compound, space group, method, remark, net moment [μB per atom]
Y2HfFe6Ru3B6, R-3m, r2SCAN meta-GGA, -, 0.63
Lu2NiO4, Pnma, r2SCAN+U, the magnetic order is undecided, 0.29
Be4SnS4, I41md, r2SCAN+rVV10, -, 0.00
DyMn8Si, Cmcm, r2SCAN meta-GGA, 4f moments left out, 0.00
CrVF8, P-1, r2SCAN+U, -, 0.00
LiInSe2, Pna21, r2SCAN+rVV10, -, 0.00
CdSe, P3221, r2SCAN+rVV10, -, 0.00
LaNbSn2, Pmmm, r2SCAN meta-GGA, -, 0.00